Crystal	System	Method	Remark	Preferred charge state in the p-type limit (Fermi level at the GaN VBM) [e]	Stable charge q at the GaN conduction-band edge Fermi level position [e]
interstitial H near the interface of Si3N4 on the polar faces of GaN	0.2 Å into the amorphous Si3N4 from interface 2, the N face, (000-1), of GaN against Si3N4, bonded to 1 N at charge +1, bonded to 1 N at charge -1	r²SCAN	one site in one model; shallow levels aren't counted; the H stays a proton, with its electrons on the stack's own atoms; its depth differs with its charge	1	-1
O vacancy with added H near the interface of SiO2 on the polar faces of GaN	depth 0.7 Å in a-SiO2 from interface 1 with the Ga face (0001) of GaN	HISS	one site in one model; shallow levels aren't counted; the passivant doesn't stay bonded at the defect; includes a wider rearrangement of the stack	3	-1